DFT results

diamond cubic Si (space group Fd-3m), Zn on Si's site, charge -1, spin 1/2, about Cs symmetry, nucleus: Si with 4 Si at 2.36 Å, 5.94 Å from the atom with the most spin, mean of 2 alike by PBEsol on HSE06 geometries => N↑ − N↓ in the atom's Voronoi cell 0.028 electrons